First-principles data

clean Ru(0001), reaction AlMe3 → AlMe2* + Me* (AlMe3 = trimethylaluminium) at a full inhibitor layer of aniline (bound by aniline → C6H6N* + ½ H2; 1.9 per nm²), less one molecule per cell,, 1.57 nm² supercell, gas pressure 10 Pa; transition-state theory on optB88-vdW//r²SCAN+rVV10 (remark: not checked against measurements; other bonds change too; with estimated vibrations); log10 of the reverse rate constant in s⁻¹ (250 °C): 10.7; log10 of the reaction probability per collision (250 °C): 0.0
bare W(110), reaction MoOCl4 → MoOCl3* + Cl* at a full inhibitor layer of trimethoxy(propyl)silane (bound by Si(nPr)(OMe)3 → SiC5H13O2* + CH2O* + ½ H2; 2.0 per nm²), 1.48 nm² cell, gas at 10 Pa; transition-state theory on optB88-vdW//r²SCAN+rVV10 (remark: not checked against measurements; a product has no bond to the surface, and might desorb; each molecule is taken to wait as the bound ion; the inhibitors move aside, over an unknown barrier; with estimated vibrations); log10 of the reverse rate constant in s⁻¹ (400 °C): 9.5